Ba3SrAu8Al4Sn4 [I4mm] by PBEsol => energy of mixing from BaAu2AlSn and SrAu2AlSn in the P4/nmm structure 0.147 meV/atom